Calculated properties

| formula | case | theory | remark | transition level above valence band of amorphous InGa3Zn2O8 (+2/+1) [eV] |
|---|---|---|---|---|
| O vacancy near the amorphous HfO2/amorphous InGa3Zn2O8 interface | site with 3 Ga and 1 Zn neighbors in amorphous InGa3Zn2O8, 6.3 Å away from interface 2 | TASK | one site in one model; a metastable level in HSE06; the glass itself may hold the carrier; a nearby site is lower; a lower state of another sort isn't counted; a lower structure may be missing; the same calculation in HSE06 missed its lab check | 1.89 |
| interstitial O near the interface of amorphous Al2O3 on amorphous InGa3Zn2O8 | 1.2 Å into the amorphous Al2O3 from interface 2, bonded to 1 Ga + 1 O + 1 Zn at charge +2, bonded to 2 Al + 1 Zn at charge -2 | TASK | one site in one model; one charge is only metastable; the glass itself may hold the carrier; its depth differs with its charge; the same calculation in HSE06 missed its lab check | -0.74 |